Calculated properties

compound & system & functional & remark & electron barrier shift (positive for an increase in effective work function) [eV] \\
\hline
oxygen vacancy in a stack of (010)-oriented monoclinic HfO₂ between two TiN(001) electrodes & site coordinated to 3 Hf and 1 Ti, 2.0 Å from the electrode's surface plane at interface 1, 9.4×10¹³ cm⁻² & r²SCAN & one site in one model; only its sign was checked against measurements & -0.08 \\